{"compound": "Ba3SiO", "space_group": "Pnma, No. 62", "method": "r²SCAN", "bulk modulus K [GPa]": 41}
{"compound": "Ac3BC2N", "space_group": "P2/m, No. 10", "method": "r²SCAN", "bulk modulus K [GPa]": 94}
{"compound": "cesium permanganate", "space_group": "Pnma, No. 62", "method": "r²SCAN+rVV10", "bulk modulus K [GPa]": 21}
{"compound": "CaFeO4", "space_group": "I41/a", "method": "r²SCAN+U", "bulk modulus K [GPa]": 88}
{"compound": "Li8MgNi", "space_group": "P4mm", "method": "r²SCAN", "bulk modulus K [GPa]": 17}
{"compound": "Ca2AgZn3As4", "space_group": "P-3m1", "method": "r²SCAN", "bulk modulus K [GPa]": 64}
{"compound": "CeNiZn", "space_group": "P-62m, No. 189", "method": "r²SCAN", "bulk modulus K [GPa]": 87}
{"compound": "Sr2Pt2Al", "space_group": "P3121", "method": "r²SCAN", "bulk modulus K [GPa]": 68}
{"compound": "La2GaSe", "space_group": "Cmcm", "method": "GGA-PBEsol", "bulk modulus K [GPa]": 63}
{"compound": "ferric oxide", "space_group": "C2/m, No. 12", "method": "r²SCAN+U+rVV10", "bulk modulus K [GPa]": 166, "measured": "Fe2O3 (hematite, R-3c): bulk modulus = 202.7 GPa (polycrystal, 298 K, isothermal, ultrasonic interferometry)"}
{"compound": "YMnTi2O6", "space_group": "P42/nmc, No. 137", "method": "r²SCAN", "bulk modulus K [GPa]": 211}
{"compound": "SrYSb", "space_group": "P4/nmm, No. 129", "method": "r²SCAN+rVV10", "bulk modulus K [GPa]": 44}